First-principles data

HSE predicts that RuIr (space group Pmma) has a D(E) averaged from about 0.2 eV below to about 0.2 eV above E_F of 0.720 states/eV per atom and an average Fermi velocity of 6.150 10⁵ m/s. HSE06+D3(BJ) predicts that a sheet of Ta2CrS6 (space group C2/m) (1 layer) has a magnetization M of 0.3 Bohr magnetons per atom. BLYP gives S substituting for P in IrPTe (space group Pca21) (1 in 8) a theoretical largest spacing between adjacent energy levels near the Fermi level of 0.595 eV and a theoretical E_LUMO − E_HOMO of 0.000 eV. HSE gives Ag5Cu (space group P4/mmm) a theoretical bandgap energy of 0.0 eV.